## VMo5 (Cmmm, No. 65)
r2SCAN meta-GGA results
DOS within ~0.2 eV of E_F: 0.501 states/eV per atom

## Ag5Cu4 (P31m, No. 157)
DFT (PBEsol) results
DOS within ~0.2 eV of E_F: 0.246 states/eV per atom

## (010)-oriented NiCu5Al6 surface (Cmmm, No. 65), film 18.5 angstroms in thickness
r2SCAN meta-GGA results
DOS within ~0.2 eV of E_F: 0.207 states/eV per atom

## ScAgZn2 (F-43m), (110) surface, 4.5 Å film
HSE06 hybrid DFT results
remark: doubtful
DOS within ~0.2 eV of E_F: 0.366 states/eV per atom

## (100)-oriented Ti5Si surface (Cmmm, No. 65), film 7.8 angstroms in thickness
HSE06 hybrid DFT results
DOS within ~0.2 eV of E_F: 0.711 states/eV per atom

## (11-20)-oriented Ag6Cu surface (R-3m, No. 166), film 5.7 angstroms in thickness
HSE06 hybrid DFT results
DOS within ~0.2 eV of E_F: 0.274 states/eV per atom

## BaMn2PAs (I4mm, No. 107)
DFT (PBEsol) results
DOS within ~0.2 eV of E_F: 0.629 states/eV per atom
spin polarisation in the vicinity of the Fermi level: -27.34 %
G_H: 48.40 GPa
Hill Young's modulus E_H: 122.7 GPa
elastic stiffness coefficient c11: 141.9 GPa
elastic stiffness coefficient c12: 69.75 GPa

## (100)-oriented Ti2Pt2Pd surface (P4/mbm, No. 127), film 7.3 angstroms in thickness
r2SCAN+SOC results
DOS within ~0.2 eV of E_F: 0.956 states/eV per atom

## RuIr4Co3 (P4/mmm)
r2SCAN-L results
DOS within ~0.2 eV of E_F: 1.135 states/eV per atom
spin polarisation in the vicinity of the Fermi level: -12.94 %
largest single-site spin moment (m_max): 1.496 μB

## (100)-oriented ScAg8 surface (I4/mmm, No. 139), film 8.6 angstroms in thickness
HSE06 hybrid DFT results
remark: doubtful
DOS within ~0.2 eV of E_F: 0.406 states/eV per atom

## SrAuAg (Pnma), (110) surface, 4.0 Å film
HISS results
DOS within ~0.2 eV of E_F: 0.223 states/eV per atom

## NiBi4 (P4/nbm), (101) surface, 9.0 Å film
v2-sregTM results
remark: doubtful
DOS within ~0.2 eV of E_F: 0.487 states/eV per atom

## (11-20)-oriented KRhF6 surface (R-3m, No. 166), film 7.5 angstroms in thickness
BLYP results
DOS within ~0.2 eV of E_F: 0.874 states/eV per atom
spin polarisation in the vicinity of the Fermi level: -99.99 %
largest single-site spin moment (m_max): 1.121 μB

## HfTaSe (P4/nmm, No. 129), nanosheet, 3L
DFT-LDA results
DOS within ~0.2 eV of E_F: 0.608 states/eV per atom

## La6In2Al (P-62m)
HSE06 hybrid DFT results
DOS within ~0.2 eV of E_F: 1.002 states/eV per atom

## (001)-oriented Zr8Au surface (I4/mmm, No. 139), film 6.3 angstroms in thickness
HSEsol results
remark: doubtful
DOS within ~0.2 eV of E_F: 0.976 states/eV per atom